When a Cl substitutional on C neighboring a vacancy on the Si sublattice in 4H-SiC (P6₃mc, no. 186) (4H polytype, charge +1, spin 1, on the hexagonal site of Si and the quasi-cubic site of C, about Cs symmetry, nucleus: Cl with 3 Si at 2.26 to 2.29 Å, part of the defect, 3.05 Å from the atom with the most spin) is calculated with r2SCAN on HSE06 geometries (remark: the isotropic part lacks core polarization; in a test radical the isotropic part was over 25% off the all-electron value), the a_iso(³⁵Cl) is -6.69 MHz and the axial part b of the chlorine-35 hyperfine interaction (where A∥ = a + 2b) is -0.19 MHz.
When a substitutional Cl dopant in cubic diamond (C) (charge -1, spin 1, about C2v symmetry, nucleus: Cl with 4 C at 1.73 to 2.08 Å, part of the defect, 2.08 Å from the atom with the most spin) is calculated with HSE06 (remark: the isotropic part lacks core polarization; in a test radical the isotropic part was over 25% off the all-electron value), the a_iso(³⁵Cl) is 260 MHz and the axial part b of the chlorine-35 hyperfine interaction (where A∥ = a + 2b) is -17.5 MHz.
When Cl on Si's site in diamond cubic Si (Fd-3m) (charge +2, spin 1/2, about C2v symmetry, nucleus: Cl with 2 Si at 2.39 to 2.47 Å, part of the defect, 2.97 Å from the atom with the most spin) is calculated with PBEsol on HSE06 geometries (remark: another electronic state than HSE06's; the isotropic part lacks core polarization; in a test radical the isotropic part was over 25% off the all-electron value), the a_iso(³⁵Cl) is 73.2 MHz and the axial part b of the chlorine-35 hyperfine interaction (where A∥ = a + 2b) is -0.42 MHz.